Computed values

r2SCAN predicts that CaCoRhGe2 in I-4m2 has a magnetic moment of 0.00 μB/atom.
r2SCAN gives F6 Fr2 Nb1 in C2/m, #12 a magnetic moment of 0.11 μB/atom.
r2SCAN predicts that Ag1 O3 Pu1 in Pnma, #62 has a magnetic moment of 0.60 μB/atom.
r2SCAN gives Al1 Fe5 Si4 in P4/mmm, #123 a magnetic moment of 0.00 μB/atom.
r2SCAN+U predicts that As1 Mn1 O6 Sr1 in P312, #149 has a magnetic moment of 0.22 μB/atom.
r2SCAN predicts that Ge2 In1 Sr5 in I4/mcm, #140 has a magnetic moment of 0.00 μB/atom.
r2SCAN predicts that Mn1 Pd6 Rh1 in C2/m, #12 has a magnetic moment of 0.32 μB/atom.
r2SCAN gives Mo2 Ta3 V1 in P4/mmm, #123 a magnetic moment of 0.00 μB/atom.
r2SCAN predicts that Al5 Cr1 Ir1 in P4/mmm, #123 has a magnetic moment of 0.47 μB/atom.
r2SCAN predicts that C3 Mn4 Sc2 Zn3 in C2/c, #15 has a magnetic moment of 0.00 μB/atom.
r2SCAN gives Ba1 O6 Pd1 Pu1 in P-31c, #163 a magnetic moment of 0.00 μB/atom.
r2SCAN+U gives Cu2 Mn3 O24 P6 Ti1 in P1, #1 a magnetic moment of 0.25 μB/atom.
r2SCAN predicts that Ba3Sc2NbO9 in P-3m1 has a magnetic moment of 0.07 μB/atom.
r2SCAN predicts that Ce5 Sn3 in I4/mcm, #140 has a magnetic moment of 1.09 μB/atom.
r2SCAN+rVV10 gives double perovskite Cs2LiGdCl6 a magnetic moment of 0.70 μB/atom.
r2SCAN+rVV10 gives Tl3Pu3TiS8 in R-3m a magnetic moment of 0.00 μB/atom.